r2SCAN+U run on Cs₂V₅O₁₃ (I4mm, #107) finished: modulus of rigidity (G) = 17 GPa, E-modulus = 39 GPa
HSE06, as a correction to r2SCAN run on BeAl2SiN4 (Pc), (210) surface finished: HSE06 ionisation potential (IP) = 6.95 eV, EA (HSE06) = 0.52 eV
r2SCAN with the RPA's correction run on Mg₃MoN₄ (Pmn2₁, #31), neutral nitrogen vacancy finished: formation energy of a neutral N vacancy including the random phase approximation correction = 3.44 eV
r2SCAN+rVV10 run on Y5ScN6 (C2/m) finished: ΔH_f = -2.04 eV per atom
HSE06 run on Li₄SiS₄ (Cmcm, #63) finished: theoretical band gap = 3.89 eV
r2SCAN run on (0001) Zr₅Sn₃ surface (P6₃/mcm, #193) finished: surface energy σ = 1.58 J/m2
r2SCAN+rVV10 run on ZnGaON (Pca2₁, #29) finished: mass per unit volume = 5.96 g/cc, energy relative to competing phases = 10 meV/atom, cohesive energy per atom = 4.28 eV per atom
r2SCAN+rVV10 run on Ho₂Se₃ (Fddd, #70) (remark: 4f moments left out) finished: magnetic moment = 0.00 μ_B/atom
r2SCAN run on Sc₅ZrN₄ (C2/m, #12) finished: average volume per atom = 14.1 Å3/atom
r2SCAN+rVV10 run on skutterudite RhSb₃ finished: magnetic moment = 0.00 μ_B/atom
r2SCAN+rVV10 run on TaNb₃Te₈ (P6̄m2, #187) finished: ΔH_f = -0.51 eV per atom
HSE06 run on ZnAlON (Pca21) finished: theoretical minimum vertical gap between the valence and conduction bands = 3.64 eV, mass per unit volume = 4.60 g/cc, energy relative to competing phases = 13 meV/atom